Simulation summary

Formula & Case & Method & Remark & Result \\
\hline
a-InZnO (In:Zn = 1:5) & Zn atom (bonded to 4 O at 1.91 to 2.08 Å), undefected host, quenched structure no. 5 & HSE06 on r²SCAN geometries & such values missed their lab check; a learned potential made the glass & ⁶⁷Zn quadrupole coupling C_Q (eQV_zz/h) -17.0 MHz \\
a-GaZnO (Ga:Zn = 1:5) & Zn atom (bonded to 3 O; to 4 O without the defect; 2.60 Å from the defect) at an O vacancy (charge 0; the missing O was bonded to 5 Zn; nearest metals Zn at 1.9 Å, Zn at 2.0 Å, Zn at 2.1 Å, Zn at 2.4 Å and Zn at 2.6 Å) & r2SCAN & such values missed their lab check; a learned potential made the glass & ⁶⁷Zn quadrupole coupling C_Q (eQV_zz/h) 49.9 MHz; quadrupole asymmetry parameter η 0.23 \\
a-InZnO (In:Zn = 1:2) & Zn atom (bonded to 4 O at 1.90 to 1.99 Å) (the higher in coupling of 2 such), undefected host, quenched structure no. 5 & r2SCAN & such values missed their lab check; a learned potential made the glass & ⁶⁷Zn quadrupole coupling C_Q (eQV_zz/h) 13.9 MHz; quadrupole asymmetry parameter η 0.45 \\
a-GaZnO (Ga:Zn = 1:2) & Zn atom (bonded to 4 O at 1.93 to 2.04 Å) (the lower in coupling of 2 such), undefected host, quenched structure no. 4 & r2SCAN & such values missed their lab check; a learned potential made the glass & ⁶⁷Zn quadrupole coupling C_Q (eQV_zz/h) -14.4 MHz; quadrupole asymmetry parameter η 0.24 \\